Computed values

Calculations on a La-for-Sr substitution (9-fold site) in Sr₅Ag₂In (Fmmm, orthorhombic) (1 of 20 replaced) with PET-OMAD-S (machine-learned potential) yield a ΔE_sub of 0.29 eV.
With LAK, we obtain for a Bi-for-Si substitution (6-fold site) in ScIr₆Si₄ (P-6m2, hexagonal) (1 of 12 replaced) (remark: doubtful: it includes the strain energy of another functional's geometry) a ΔE_sub of 4.48 eV.
With DFT (r2SCAN), we obtain for the Fe₃Co₂Pt₄(001) surface (C2/m, monoclinic) (t_film = 15.0 Å) an electron work function of 4.37 eV.
Calculations on SrCu₂O₃ (Pmmn, orthorhombic) with SevenNet-0 (machine-learned potential) yield a ΔH_f of -1.36 eV/atom.
Calculations on a F-for-B substitution in AlB2-type niobium diboride (1 of 16 replaced) with DFT (PBEsol) yield a density of states N(E) averaged over approximately E_F ± 0.4 eV of 0.269 states/eV per atom.
Calculations on Hf₂TaSe₆ (C2/m, monoclinic) with r2SCAN-L yield a density of states N(E) averaged over approximately E_F ± 0.2 eV of 0.330 states/eV per atom.
Calculations on TaNb₂O₆ (P4₂/mnm, tetragonal) with DFT (r2SCAN) yield a lattice parameter along the a axis of 4.922 Å, a c lattice constant of 8.825 Å, a volumetric mass density of 7.188 g/cm³, an average nearest-neighbor distance ⟨d_NN⟩ of 1.996 Å and a minimum distance between any two atoms of 1.947 Å.
With r2SCAN+SOC, we obtain for the Ti₂Pd₂Sn(10-11) surface (R-3m, rhombohedral) (t_film = 3.7 Å) a density of states N(E) averaged over approximately E_F ± 0.2 eV of 0.901 states/eV per atom, a largest atomic spin magnetic moment of 0.761 μ_B and a highest atom-resolved orbital moment m_L in absolute value of 0.017 μ_B.
With DFT (r2SCAN), we obtain for the ordered In₀.₂Ga₀.₂Al₀.₆P(010) surface (Imm2, orthorhombic) (t_film = 7.8 Å) an IP of 5.68 eV.
With hybrid DFT (HSE06), we obtain for the Zr₃FeCu(100) surface (C2/m, monoclinic) (t_film = 3.9 Å) (remark: doubtful: it includes the strain energy of another functional's geometry) a surface energy σ of 1.81 J m-2.
Calculations on Al substituting for Ga in Ti5Ru4Ga (P4/mmm) (1 in 4) with DFT (r2SCAN) yield a ΔE_sub of 0.15 eV.
Calculations on a B-for-Be substitution in BeCdSe₂ (I-42d, tetragonal) (1 of 8 replaced) with DFT (PBEsol) yield a calculated maximum gap around the Fermi energy of 1.601 eV and a calculated ε(lowest unoccupied) − ε(highest occupied) of 0.000 eV.
With DFT (r2SCAN), we obtain for the (110) surface of Mg3Sc4Al (P4/mmm) (7.4 Å film) an average nearest-neighbor distance ⟨d_NN⟩ of 3.002 Å, a height difference between the highest and lowest nuclei in the film of 5.095 Å and a minimum distance between any two atoms of 2.877 Å.
With hybrid DFT (HSE06), we obtain for Rb substituting for Sr in SrH4N2 (Fddd) (1 in 4) a calculated maximum gap around the Fermi energy of 3.284 eV, a calculated ε(lowest unoccupied) − ε(highest occupied) of 0.000 eV and a largest atomic spin magnetic moment of 0.136 μ_B.
Calculations on a Hf-for-Sc substitution in ScRhCu₄ (F-43m, cubic) (1 of 4 replaced) with rev-vdW-DF2 yield a density of states N(E) averaged over approximately E_F ± 0.4 eV of 0.626 states/eV per atom.
With DFT (r2SCAN), we obtain for ordered In₀.₅Ga₀.₅As (P-4m2, tetragonal) a ΔH_f of -0.40 eV/atom.
Calculations on a neutral Ta antisite on the Fe site in Ta₂Fe₃Co (R-3m, rhombohedral) (24-atom host supercell, chemical potentials taken from the elemental phases) with DFT (r2SCAN) yield a defect formation enthalpy ΔH_f of 0.44 eV.
Calculations on Ag4Zn5Al (P4/mmm) with HISS yield a calculated VBM–CBM gap of 0.00 eV.
Calculations on a Zn-for-Li substitution in LiCuAl₂Se₄ (I-4, tetragonal) (1 of 8 replaced) with DFT (r2SCAN) (remark: doubtful) yield a ΔE_sub of 3.09 eV.
Calculations on a neutral W antisite on the S site (site 5 of 7) in ordered W₀.₇₅Mo₀.₂₅S₁.₇₅Se₀.₂₅ (Pm, monoclinic) (supercell of 24 atoms) with r2SCAN+rVV10 yield a net spin magnetic moment per cell of 2 μ_B and a largest atomic spin magnetic moment of 1.259 μ_B.
Calculations on a neutral Ge antisite on the Rh site (site 3 of 3) in Sc₆Rh₅Ge (Immm, orthorhombic) (24-atom host supercell, chemical potentials taken from the elemental phases) with SevenNet-0 (machine-learned potential) yield a defect formation enthalpy ΔH_f of 0.68 eV.
Calculations on a neutral Sn vacancy (site 2 of 3) in Mg₄Pd₂Sn₅ (P2/m, monoclinic) (supercell of 33 atoms) with HSEsol yield a density of states N(E) averaged over approximately E_F ± 0.4 eV of 0.304 states/eV per atom.
Calculations on the ordered Rb₀.₅Na₀.₅HgBr₃(11-20) surface (R-3, rhombohedral) (t_film = 10.7 Å) with PBEsol+D3 (remark: doubtful: the cells may differ in a second way, such as a distortion that only some of them made, so their differences needn't come from the stated change) yield an IP of 6.64 eV.
With DFT (PBEsol), we obtain for a Cl-for-F substitution (2-fold site) in CaAg₅F₈ (I-4, tetragonal) (1 of 16 replaced) a density of states N(E) averaged over approximately E_F ± 0.4 eV of 0.365 states/eV per atom.
With DFT (PBEsol), we obtain for a 2D sheet of antimony trisulfide a hole eff. mass (directional harmonic avg.) of 1.145 m₀.
Calculations on a neutral Si vacancy (site 2 of 3) in Ru₆ZnSi₅ (C2/m, monoclinic) (supercell of 24 atoms) with BEEF-vdW yield a density of states N(E) averaged over approximately E_F ± 0.4 eV of 0.594 states/eV per atom.
Calculations on the (100) surface of TaCo5 (Cmmm) (3.6 Å film) with hybrid DFT (HSE06) yield a calculated VBM–CBM gap of 0.00 eV.
Calculations on NbNiAl2 (I-4m2) with DFT (r2SCAN) yield a volume per atom of 14.5 Å³/atom.
With DFT (PBEsol), we obtain for a (10-10) film of Zr6CuAs2 (about 13 Å thick (on the ordered crystal's own axes), with Hf for the outermost Zr) an average nearest-neighbor distance ⟨d_NN⟩ of 2.708 Å, a vertical height h between the lowest and highest atoms of 10.95 Å and a nearest-neighbor distance between a substituted site and the rest of the film of 2.750 Å.
With r2SCAN+SOC, we obtain for the PtAu₃(110) surface (Pmmm, orthorhombic) (t_film = 11.6 Å) an electron work function of 5.37 eV.
With DFT (PBEsol), we obtain for a (100) film of Ta7Mo (about 9 Å thick ({110} on the underlying cubic axes), with Mn for the outermost Mo) a density of states N(E) averaged over approximately E_F ± 0.2 eV of 1.129 states/eV per atom.
Calculations on a (110)-cut slab of K₂Li₂SnTe₄ (~9 Å thick, indexed on the ordered crystal's axes, outermost Te replaced by S) with N12-SX yield a calculated VBM–CBM gap of 2.37 eV.